First-principles data

crystal & space group & theory & elastic tensor component C$_{44}$ [GPa] & VRH Poisson's ratio & v$_{L}$ (polycrystal) [km s⁻¹] & transverse wave speed c$_{T}$ in a polycrystalline solid [km s⁻¹] & θ$_{D}$ from the mean sound velocity [K] \\
\hline
AgCu3Al3 & R3m & MACE-MPA-0 (machine-learned potential) & 36.49 & 0.348 & 4.879 & 2.357 & 323.3 \\